Formula	Space group	Case	Theory	Result
Ti2Co4IrPt	P4/mmm	1 + 1 superlattice	LDA	density of states within about 0.4 eV of the Fermi level 1.059 states/eV per atom
Cr1 N4 W1 Zn2	P3m1	2/2 SL	HSE06	density of states within about 0.4 eV of the Fermi level 0.037 states/eV per atom
BiInP2	R3m	-	HSE06	density of states within about 0.4 eV of the Fermi level 0.302 states/eV per atom
Se2 Ta1	R-3m	-	HSE06+D3(BJ)	density of states within about 0.4 eV of the Fermi level 0.391 states/eV per atom
tetragonal GeAs	-	-	r²SCAN	density of states within about 0.4 eV of the Fermi level 0.240 states/eV per atom
Al2 Co1 Sc4 Zn1	R-3m	-	r²SCAN	density of states within about 0.4 eV of the Fermi level 0.458 states/eV per atom; spin polarisation near the Fermi level 12.14 %; largest spin moment on one atom 1.586 μB
V4Cr	R-3m	-	OFR2	density of states within about 0.4 eV of the Fermi level 1.346 states/eV per atom
TiCo2Si	Fm-3m	-	vdW-DF-cx	density of states within about 0.4 eV of the Fermi level 0.608 states/eV per atom; spin polarisation near the Fermi level -4.90 %; largest spin moment on one atom 0.936 μB